{"compound": "clean (100) facet of TiN", "system": "ordered monolayer of the phosphonic acid C6H2F5O3P (R-PO(OH)2 → RPO3H* + ½ H2, R = pentafluorophenyl)", "method": "optB88-vdW on rev-vdW-DF2 geometries", "remark": "this kind of calculation missed its lab check", "packing density with the lowest energy per molecule (out of 2.8, 3.2 and 3.74) [molecules/nm²]": 3.74}
{"compound": "regular Si-Si bond with an added Cl atom near the Si4O5N2/Si(001) interface", "system": "Si side of interface 1, d = 1.0 Å", "method": "HISS", "remark": "one site in one model; the passivant doesn't stay bonded at the defect; the same calculation in HSE06 missed its lab check", "transition level above valence band of Si (+1/-1) [eV]": 0.84}
{"compound": "intermediate in the gas-phase exchange of ligands between CuI and BCl3 to give CuCl and BCl2I", "system": "singlet spin state, old bonds retained alongside the new", "method": "PW6B95-D3(BJ)//ωB97X-D3(BJ)", "remark": "not checked against measurements", "enthalpy at 298 K relative to the separated reactants [kJ/mol]": -25.0}
{"compound": "(2×1)-reconstructed Si(100) surface with each dimer atom capped by a single H", "system": "band of the torsion of CH3 bonded to C (2 modes per cell) at the reacting site after the step Si-H* + Mo(NtBu)2(NMe2)2 → Si-Mo(NtBu)2(NMe2)* + HNMe2, 1.2 nm² supercell", "method": "DFT-PBEsol", "remark": "not checked against measurements; the product may have lower forms; rough, from few k-points", "infrared intensity (per cell, summed over both in-plane directions) [km/mol]": 1.6}
{"compound": "bare Ag(111) substrate", "system": "ordered monolayer of the phosphonic acid C12H11O3P (R-PO(OH)2 → RPO3H* + ½ H2, R = biphenyl-4-yl)", "method": "r²SCAN+rVV10 on rev-vdW-DF2 geometries", "remark": "not checked against measurements; a small difference, which magnifies errors", "reaction energy per added molecule (on going from 3.47 to 3.97 per nm², negative if favourable) [eV]": -3.1, "reaction energy per added molecule (on going from 3.97 to 4.63 per nm², negative if favourable) [eV]": -2.2}
{"compound": "GaInZnO4", "space_group": "R3m", "system": "N_O defect, ordered structure, O site coordinated by 3 Ga and 1 Zn, neutral charge state, 1 unpaired electron, defect concentration 1×10²⁰ cm⁻³", "method": "r²SCAN + T-matrix and Boltzmann transport", "remark": "this method missed its lab check; leaves out scattering by the defect's spin or reorientation; the real, disordered material conducts heat much less well", "mean phonon-defect scattering rate (2 THz) [ns⁻¹]": 0.81}
{"compound": "alpha-AlF3", "space_group": "R-3c", "system": "C on F's site", "method": "DFT-HSE06", "highest stable charge [e]": 5}
{"compound": "dissociation of adsorbed H2 into 2 H adatoms on Ru(0001) with NH preadsorbed at 9.8 nm⁻²", "system": "1.02 nm² surface supercell", "method": "r²SCAN+rVV10//rev-vdW-DF2", "remark": "the same calculation in rev-vdW-DF2 missed its lab check on clean surfaces' barriers; the layer rearranges into a higher form than its reference, and a lower one may exist; getting through the layer probably has a higher barrier; it binds differently on the clean surface; the top lies below the separated reactants or products", "energy of the transition state less that on the clean surface, both relative to the gas [eV]": 0.49}
{"compound": "c-In2O3", "system": "Al_In–N_O pair, charge +2, C1 symmetry, local vibrational mode: the 2nd highest of 3 found about its light atoms, shared by the defect's Al and N", "method": "DFT-r2SCAN", "remark": "its lab check passed, but had no case like this", "isotope shift of the harmonic wavenumber (¹⁵N in place of ¹⁴N at the defect's N) [cm-1]": -11.8}
{"compound": "a shorted capacitor of polar (Pca21) Hf0.5Zr0.5O2 (001) between Ti-ended TiN(111) electrodes", "system": "8 cation planes thick, ordered alloy, rock-salt TiN strained to fit the film, abrupt single-domain model, polarization counted from cubic fluorite, polarized from bottom to top, with one added O atom between cation planes 2 and 3 from the bottom, one per 79 Å², neutral cell, planes counted from the interface that the polarization points away from", "method": "r²SCAN+rVV10", "remark": "not checked against measurements; the film became distorted at an interface", "density of states at the Fermi level in cation plane 1 [per eV per cation]": 0.16, "density of states at the Fermi level in cation plane 2 [per eV per cation]": 0.0071, "density of states at the Fermi level in cation plane 3 [per eV per cation]": 0.00071, "density of states at the Fermi level in cation plane 4 [per eV per cation]": 8.4e-05, "density of states at the Fermi level in cation plane 5 [per eV per cation]": 0.00034, "density of states at the Fermi level in cation plane 6 [per eV per cation]": 0.0063}
{"compound": "clean InP(001)-2×4 with mixed dimers", "system": "reaction InCl(g) → InCl* (adsorption of a growth species), 2.77 nm² cell", "method": "HSE06-D3(BJ)//r²SCAN+rVV10", "remark": "not checked against measurements", "adsorption energy (negative if bound) [eV]": -1.55}
{"compound": "aqueous-phase ligand exchange [Pt(C2O4)(H2O)2] + C2O4²⁻ → [Pt(C2O4)2]²⁻ + 2 H2O", "system": "ligand, in any protonation state: oxalate", "method": "LC-ωPBE-D3(BJ)/SMD//B3LYP-D4 with no outer waters", "remark": "the same calculation in ωB97M-V/SMD missed its lab check; the method's mean absolute error on like measurements is 10.4 log units", "log10 of the binding constant at 25 °C": 18.8}
{"compound": "reaction Ir(CH2CHCHCH2)Cp(g) + 1/2 CH3CH(CH3)OH(g) → Ir(s) + CpH(g) + CH2CHCHCH2(g) + 1/2 CH3C(CH3)O(g)", "method": "optB88-vdW//rev-vdW-DF2", "remark": "this method missed its lab check, putting depositions too far uphill", "electronic reaction energy [eV]": -0.38, "reaction free energy with each gas at 1 bar (200 °C) [eV]": -1.40, "reaction free energy with each gas at 1 bar (300 °C) [eV]": -1.60, "reaction free energy with each gas at 1 bar (400 °C) [eV]": -1.79}
{"compound": "[V(C3H2O4)(H2O)4]+ in aqueous media", "system": "octahedral, triplet, ligand bound by 2 carboxyl O; ligand, in any protonation state: malonate", "method": "B3LYP-D4/C-PCM with 12 explicit outer waters", "mean bond length from V to the ligand's carboxyl O [Å]": 1.971, "mean bond length from V to water [Å]": 2.041, "number of hydrogen bonds donated to the outer waters": 8, "number of hydrogen bonds accepted from the outer waters": 3}
{"compound": "Zn2SnO4 (P4122) with 3.12% Cl substitution for O (1.5×10²¹ cm⁻³)", "system": "supercell with periodic neutral dopants, first shell 3 Zn and 1 Sn, lattice vectors of the undoped host (r2SCAN), local symmetry 1, scalar-relativistic (no SOC)", "method": "TASK on r²SCAN geometries", "remark": "the same calculation in HSE06 missed its lab check", "computed change in the band gap (undoped host with as many electrons in jellium) [eV]": -0.055, "rise of the absorption edge (undoped host with as many electrons in jellium) [eV]": 1.244, "optical effective mass (undoped host with as many electrons in jellium) [m_e]": 0.481, "unscreened plasma energy (undoped host with as many electrons in jellium) [eV]": 2.10}
{"compound": "ZrSiO4", "space_group": "I41/amd", "system": "La on Zr's site next to interstitial H, charge +1, spin 1/2, about C1 symmetry, nucleus: O with 1 Si at 1.60 Å, 1 Zr at 2.19 Å and 1 La at 2.40 Å, 2.6 Å from the atom with the most spin", "method": "PBEsol on HSE06 geometries", "remark": "this charge is never the stable one", "isotropic ¹⁷O hyperfine coupling a [MHz]": -1.28, "axial ¹⁷O hyperfine coupling b (A∥ = a + 2b) [MHz]": -8.18, "quadrupole coupling eQVzz/h of ¹⁷O [MHz]": -3.17, "net spin on the atom (in its Voronoi cell) [electrons]": 0.050}